Simulation summary

Calculations on BeCd₃Te₃Se (R3m) with DFT-HSE06 yield a heat of formation of -0.58 eV atom⁻¹.

Calculations on Sc₂FeCuCo₄C₂ (I4/mmm) with DFT-PBEsol (remark: doubtful: the cell and its end members may not have kept one structure) yield an excess enthalpy over a mechanical mixture of P4/mmm ScFeCo₂C and P4/mmm ScCuCo₂C of -5.960 meV per atom.

With MGGAC, we obtain for Mg₂ZnCdO₄ (I4̄) a directional harmonic mean hole mass ⟨1/mh*⟩⁻¹ of 1.214 m0.

With DFT-PBEsol, we obtain for Sr₂Cd₂SiGe (P4mm) a bulk modulus K of 48 GPa.

With AM05, we obtain for ZrNbW₂N₄ (Pmm2) a N(E) within ~0.2 eV of EF of 0.294 states/eV per atom.

With DFT-r2SCAN, we obtain for rhombohedral LaGaO3 (R-3c) (-3% uniaxial strain along [0001]) a unit-cell edge length a of 5.580 angstrom, a cell length c of 12.96 angstrom, a density of 7.319 g/cm^3, a mean nearest-neighbour distance of 2.064 angstrom, a distance from gallium to the closest atom in its first coordination shell of 1.973 angstrom and a distance from gallium to the furthest atom in its first coordination sphere of 1.973 angstrom. When unstrained LaGaO3 (perovskite, Pnma) is measured, the density is 7.208 g/cm³ (from unit-cell volume). When unstrained LaGaO3 (trigonal, R-3c) is measured, a = 5.543, c = 13.437 Å.

Calculations on MgZn₂O₃ (P3m1) (biaxially strained by +4.5% in the (0001) plane) with DFT-r2SCAN yield an elastic strain energy of 37.13 meV per atom and an average in-plane stress (tensile positive) of 10.86 GPa.

With DFT-HSE06, we obtain for Pb₄CGe₃ (P4̄m2) (biaxially strained by -1.5% in the (001) plane) a lowest optical phonon frequency at Γ (imaginary shown as negative) of 28.01 cm-1.

Calculations on Sr₄ZnS₅ (I4/mmm) with r2SCANh yield a computed energy gap of 2.60 eV.

Calculations on ZrNi₂Cu (P4/mmm) with DFT-HSE06 yield a N(E) within ~0.2 eV of EF of 0.221 states/eV per atom and an average Fermi velocity of 7.462 10⁵ m/s.

Calculations on Sr4ZnAl (P4/mmm) with DFT-PBEsol yield a computed energy gap of 0.00 eV.

Calculations on 1T-PtTe₂ (under +1.5% shear between [11̄00] and [112̄0]) with DFT-HSE06 (remark: without LO-TO splitting) yield a highest-frequency Γ mode without LO–TO splitting of 178 cm-1.